First-principles data

When an interstitial O2 molecule in amorphous In-Ga-Zn oxide (In:Ga:Zn = 3:1:1) (at a site beside a void where it rests at charge 0 as a triplet O2 molecule, with O bonded to In at 2.59 Å, and O bonded to no metal) is calculated with HSE06 (remark: a learned potential made the glass; not checked against measurements, and a related check on crystals missed; one site in one model; includes a lasting rearrangement of the glass), the effective electron–electron correlation energy U is 0.37 eV.
When N on O's site in amorphous InGaZnO4 (cooled at 270 K/ps) (at an O site originally bonded to Ga at 1.88 Å, In at 2.08 Å, Zn at 2.28 Å, In at 2.36 Å) is calculated with HSE06 (remark: a learned potential made the glass; not checked against measurements, and a related check on crystals missed; a single hole may be bound too weakly; one site in one model; includes a lasting rearrangement of the glass), the effective electron–electron correlation energy U is 0.10 eV.
We ran HISS on N on O's site in amorphous In-Ga oxide (In:Ga = 1:2) (at an O site originally bonded to Ga at 1.81 Å, Ga at 1.86 Å, In at 2.06 Å) (remark: a learned potential made the glass; not checked against measurements, and a related check on crystals missed; a single hole may be bound too weakly; one site in one model) and found that its effective electron–electron correlation energy U is 0.95 eV.
We ran HSE06 on O_i defect in amorphous In-Ga-Zn oxide, cation ratio In:Ga:Zn = 3:2:1 (O_a–O_b peroxo species when q = 0, r(O_a–In) = 2.13, 2.27 Å, r(O_b–In) = 2.23, 2.25, 2.34 Å) (remark: a learned potential made the glass; not checked against measurements, and a related check on crystals missed; a single hole may be bound too weakly; one site in one model) and found that its effective electron–electron correlation energy U is -0.67 eV.
When interstitial H near the interface of monoclinic HfO2(001) on amorphous SiO2 (0.6 Å into the monoclinic HfO2 from interface 2, bonded to 1 O at charge +2, bonded to 1 Hf + 1 Si at charge -1) is calculated with HSE06 (remark: one site in one model; a lower state of another sort isn't counted; the H stays a proton, with its electrons on the stack's own atoms; its depth differs with its charge; this method missed its lab check), the effective Hubbard correlation energy U of the defect at charge +1 is 5.47 eV and the effective Hubbard correlation energy U of the defect at charge 0 is -1.88 eV.
We ran HISS on an N vacancy near the interface of SiO2 on GaN(1-100) (3.4 Å into the GaN from interface 2, at a site bonded to 4 Ga) (remark: one site in one model; the same calculation in HSE06 missed its lab check) and found that its effective Hubbard correlation energy U of the defect at charge +2 is -0.10 eV, its effective Hubbard correlation energy U of the defect at charge +1 is 2.59 eV and its effective Hubbard correlation energy U of the defect at charge 0 is 0.12 eV.
When an O vacancy near the interface of Al2O3 on Ge(001) (3.5 Å into the amorphous Al2O3 from interface 1, the upper (001) face of Ge against Al2O3, at a site bonded to 3 Al) is calculated with r2SCAN (remark: one site in one model; includes a wider rearrangement of the stack; not converged with the cell's size; a lower structure may be missing; the same calculation in HSE06 missed its lab check), the effective Hubbard correlation energy U of the defect at charge +1 is -1.61 eV.
We ran r2SCAN on N on O's site in amorphous In-Ga-Zn oxide (In:Ga:Zn = 4:2:3) (at an O site originally bonded to Zn at 1.94 Å, In at 2.12 Å, In at 2.24 Å, In at 2.28 Å) (remark: a learned potential made the glass; not checked against measurements, and a related check on crystals missed; a single hole may be bound too weakly; one site in one model) and found that its effective electron–electron correlation energy U is 0.03 eV.
When V_C near SiO2/4H-SiC on the polar (0001) and (000-1) faces (within the 4H-SiC layer, 1.3 Å from its Si-polar (0001) face adjoining SiO2 at interface 1, site bonded to 4 Si) is calculated with r2SCAN (remark: one site in one model; includes a wider rearrangement of the stack; the same calculation in HSE06 missed its lab check), the effective Hubbard correlation energy U of the defect at charge -1 is -0.02 eV.
When a peroxide-type STH defect (q = +2) in a-InGaZnO (In/Ga/Zn = 1/1/2) (in the few-Å vicinity of a VBM O atom, initially threefold coordinated by Zn (1.88, 1.90, 1.91 Å)) is calculated with HISS (remark: a learned potential made the glass; not checked against measurements, and a related check on crystals missed; a single hole may be bound too weakly; one site in one model; includes a lasting rearrangement of the glass), the effective electron–electron correlation energy U is -0.24 eV.
We ran HSE06 on N on O's site in amorphous In-Ga-Zn oxide (In:Ga:Zn = 4:1:1) (at an O site originally bonded to In at 2.12 Å, In at 2.15 Å, In at 2.17 Å, In at 2.20 Å) (remark: a learned potential made the glass; not checked against measurements, and a related check on crystals missed; a single hole may be bound too weakly; one site in one model) and found that its effective electron–electron correlation energy U is -0.65 eV.
When the N-for-O substitution in amorphous Ga-Zn oxide with 1 Ga to every 5 Zn (first shell of the O site before the defect is introduced: Ga at 1.84 Å, Zn at 1.96, 2.06 and 2.15 Å) is calculated with HISS (remark: a learned potential made the glass; not checked against measurements, and a related check on crystals missed; a single hole may be bound too weakly; one site in one model), the effective electron–electron correlation energy U is 0.39 eV.